DFT results

| formula | case | theory | remark | result |
|---|---|---|---|---|
| the (338)[1-10] symmetric tilt grain boundary in C11b MoSi2 | - | r²SCAN | not checked against measurements | GBE 2.381 J m-2; excess volume per unit area 0.40 Å |
| amorphous oxide with a metal composition of In:Ga:Zn = 3:1:1 | O atom (bonded to 2 In, 1 Ga and 1 Zn; to 2 In and 1 Zn without the defect; 1.64 Å from the defect) at an O vacancy holding one H (charge -1; as H on metal; the missing O was bonded to 2 In and 1 Zn; nearest metals Ga at 1.1 Å, Zn at 1.8 Å, Zn at 2.0 Å, In at 3.3 Å and Zn at 3.4 Å) | r²SCAN | not checked against measurements; a learned potential made the glass; it may ionize in a larger cell; metals trap two of the electrons, and in HSE06 such forms are almost never as stable as charge +1; without the cell's charged background, about 0.2 eV higher per unit of positive charge; with the core hole its sign may differ | O 1s BE shift (initial state only) vs. mean O BE of the defect-free film -0.07 eV; O 1s binding energy shift in the initial-state approximation, relative to the same atom without the defect 0.24 eV |
| anatase-phase TiO2 with 1 Mg substituted for Ti and 2 H inserted interstitially in a cell of 8 formula units | space group P1, fully optimized lattice, most stable atomic arrangement found, axes referred to ideal anatase with a ≤ b | PBEsol on r2SCAN+rVV10 geometries | not checked against measurements | average oxygen Born charge along a -3.00 e; mean oxygen dynamical effective charge along the b axis -2.99 e; average Born effective charge of O along the c axis -2.45 e; average hydrogen Born charge along a 0.81 e; mean hydrogen dynamical effective charge along the b axis 0.79 e; average Born effective charge of H along the c axis 0.42 e |
| Si3N4 | recoiling Si atom, β-Si3N4 structure, bonded to 4 N, 182-atom cell at 0 K, kicked along [-0.11 -0.13 0.24 1], 23° from pointing at a bonded neighbour, on a line that passes 0.7 Å from the N atom 1.6 Å ahead, one trajectory after a recoil of 56.3 eV | r²SCAN | not checked against measurements | stored energy E_stored of the displacement damage after structural relaxation 10.37 eV |
| the third transition state in the aqueous oxidation of the In-As bond of In(OH)2(H2O)-AsH2 (a cluster model of InAs) by H2O2 with H3O⁺ | 3 further explicit waters, etchant at 1 mol/L, its parts already together, multistep oxidation; at this point: In-O forms | ωB97M-V/SMD//B3LYP-D4 | - | Wiberg bond order between the central In and the leaving As 0.54; IAO net charge q(In) of the central atom 1.47 e; charge of the departing As atom in the intrinsic atomic orbital basis 0.78 e; Wiberg bond order of the In–O bond being formed 0.08 |
| the gas-phase ion-pair formation e⁻ + SiHFCl → SiHCl⁺ + F⁻ + e⁻ | - | ωB97M-V//ωB97X-D3(BJ) | not checked against measurements | thermochemical onset at 0 K 10.77 eV |
| amorphous indium zinc oxide with an atomic In:Zn ratio of 1:3 | In atom (bonded to 6 O; 3.61 Å from the defect) at an O vacancy holding one H (charge -1; as H on metal; the missing O was bonded to 1 In and 3 Zn; nearest metals Zn at 1.5 Å, Zn at 1.7 Å, Zn at 1.8 Å, Zn at 2.6 Å and Zn at 2.9 Å) | r²SCAN | such values missed their lab check, which had only other elements; a learned potential made the glass; metals trap two of the electrons, and in HSE06 such forms are almost never as stable as charge +1 | C_Q(¹¹⁵In) 143 MHz; EFG asymmetry parameter η 0.11 |
| the reaction cyclo[CCHCHCHCH]* → cyclo[CCCHCHCH]* + H* on Si-terminated C49-TiSi2(021) (axes a < c < b) | - | harmonic transition-state theory on rev-vdW-DF2 | this method missed its lab check on barriers | decadic logarithm of the forward rate coefficient in s⁻¹ at 200 °C 11.3; decadic logarithm of the forward rate coefficient in s⁻¹ at 300 °C 11.6; decadic logarithm of the forward rate coefficient in s⁻¹ at 400 °C 11.8; log₁₀(k_−1/s⁻¹), reverse step, per site with θ = 1 for each reacting adsorbate, T = 300 °C 7.9 |